Computed values

Task: estimate the DFT-r2SCAN result for an In atom (bonded to 6 O; to 5 O without the defect; 3.96 Å from the defect) at interstitial H (charge +1; as a hydroxyl; nearest metals Ga at 2.4 Å, Zn at 2.6 Å, Ga at 2.6 Å, In at 2.7 Å and In at 2.7 Å) in amorphous InGaZnO4 (cooled at 270 K/ps) (remark: not checked against measurements; a learned potential made the glass; without the cell's charged background, about 0.2 eV higher per unit of positive charge; with the core hole its sign may differ).
Answer: initial-state In 1s binding energy relative to the average for indium in the defect-free film -0.34 eV and initial-state ΔBE(In 1s) vs. the same atom without the defect -0.41 eV

Q: What does DFT (LDA) give for SrSnO3 perovskite (single-domain (111) film, +2% epitaxial strain, P21/c phase, pseudocubic setting a ≤ b ≤ c, T = 0 K, fixed strain) (remark: not checked against measurements)?
A: The relative permittivity normal to the film between −1 and +1 MV/cm is 15.5, the through-thickness polarization induced by a 1 MV/cm field is 1.28 μC cm⁻² and the out-of-plane energy storage density at 1 MV/cm is 0.64 J/cm³.